Simulation summary

aminated m-HfO2(001) surface with bridging NH2 and bridging OH coverages of 3.8 and 3.8 nm⁻², respectively, surface N atom (bonded to 2 H and Hf, and to F of the adsorbate; 1.1 Å above the adsorbate-free surface's top heavy atom) beside reacted F2 (split into F (on N) and F (on Hf)), at a coverage of 0.95/nm²
functional: r²SCAN on r²SCAN+rVV10 geometries
remark: the surface is metastable, as it has a lower form; other products may be lower; less sure, as electrons probably drifted into a level that the hole pulls down
final-state Bader charge of N, including the core-hole charge: -0.72 e